r2SCAN predicts that triclinic MoSn15Ge16Si31Br (P1, no. 1) has a heat of formation of 0.16 eV per atom.
r2SCAN predicts that monoclinic Na4CaWN4 (Cm, no. 8) has an average volume per atom of 16.7 A^3/atom.
r2SCAN+U predicts that trigonal ZnMnTeO6 (P312, no. 149) has a crystallographic density Dx of 5.92 g/cc and an energy relative to the most stable decomposition products of -11 meV per atom.
r2SCAN gives tetragonal Ba4AgHgGeSb(112) (P4/mmm, no. 123) a surface energy γ of 0.49 J/m2.